Simulation summary

cinnabar (HgS) [P3221], -0.75% (10-10) biaxial strain by PBE+D3(BJ) → electron effective mass 0.70 electron masses; vs measured: unstrained HgS (sphalerite, F-43m): electron mass 0.045 m_e
monoclinic SnSi5C6 [Cm], -2% (001) biaxial strain by PBE → volume 10.9 Å³ per atom